At the harmonic transition-state theory on r2SCAN+rVV10//rev-vdW-DF2 level, the dissociation of adsorbed BF into adsorbed B and F on Rh(211) (remark: the same calculation in rev-vdW-DF2 missed its lab check on barriers; the slab's lower magnetic state isn't used) shows a log10 of the forward rate coefficient in s⁻¹ at 200 °C of -4.1, a log10 of the forward rate coefficient in s⁻¹ at 300 °C of -1.2, a log10 of the forward rate coefficient in s⁻¹ at 400 °C of 0.9 and a log10 k_b (s⁻¹ per site, unit coverages) at 300 °C of 4.7.